Simulation summary

With PET-MAD-S 1.6 (machine-learned potential), we obtain for tellurium incorporated on the arsenic sublattice in Al₃PAs₂ in Imm2 (sublattice concentration 1/10) a ΔE_sub of 0.35 eV. Calculations on germanium incorporated on the silicon sublattice in cubic strontium disilicide (sublattice concentration 1/16) with PBE yield a ΔE_sub of -0.08 eV. With PET-OMAD-S (machine-learned potential), we obtain for tin incorporated on the aluminum sublattice (next to 6 Al and 6 Nb) in TiNbAlC in P6̄m2 (sublattice concentration 1/8) a ΔE_sub of 0.15 eV. Calculations on gallium incorporated on the silicon sublattice (site 5 of 5) in W₃GeSi₅ in Cm (sublattice concentration 1/15) with PBE yield a ΔE_sub of 0.41 eV.